Calculations on an O atom (bonded to 1 In, 1 Ga and 1 Zn; to 2 In, 1 Ga and 1 Zn without the defect; 1.97 Å from the defect) at an O vacancy (charge +2; the missing O was bonded to 1 In, 1 Ga and 2 Zn; nearest metals Zn at 1.9 Å, Ga at 2.4 Å, Zn at 2.5 Å, In at 2.6 Å and Ga at 3.4 Å) in a-InGaZnO4 with HSE06 on r2SCAN geometries (remark: such values missed their lab check; a learned potential made the glass; includes a lasting rearrangement of the glass) yield a quadrupole coupling C_Q of ¹⁷O of 5.02 MHz.